Simulation summary

PbZnS2 in R-3m was studied in PBEsol, where its enthalpy of formation equals -0.51 eV per atom.
Within r²SCAN0+D4, HgZnSeTe in R3m (+1.2% biaxial strain in the (0001) plane) is found to have a computed direct gap E<sub>g</sub>,dir of 1.253 eV.
Within PBE+D3(BJ), GaBO2Te in Cc (remark: doubtful: it includes the strain energy of another functional's geometry) is found to have an enthalpy of formation of -1.12 eV per atom.
Within PBEsol, TaNb2P3 in Fdd2 is found to have an enthalpy of formation of -1.09 eV per atom.
Mn<sub>2</sub>CoPd in P4/mmm, no. 123 (-2% uniaxial strain along [001]) was studied in PBEsol, where its lattice parameter a equals 2.946 angstrom, its c-axis length equals 5.883 angstrom, its crystallographic density D<sub>x</sub> equals 8.953 g/cc, its average nearest-neighbor distance ⟨d<sub>NN</sub>⟩ equals 2.517 angstrom, its shortest Co–neighbor distance in the first coordination shell equals 2.482 angstrom and its longest Co bond length in the first coordination shell equals 2.482 angstrom.
SnTiSe<sub>4</sub> in I-4, no. 82 was studied in RPBE (remark: doubtful: it includes the strain energy of another functional's geometry), where its enthalpy of formation equals -0.55 eV per atom.
Within LDA, CdZnS<sub>2</sub> in P-6m2, no. 187 is found to have an enthalpy of formation of -0.61 eV per atom.
Sn<sub>2</sub>PtS<sub>6</sub> in P-3m1, no. 164 was studied in PBE+D3(BJ), where its bulk modulus equals 42 GPa.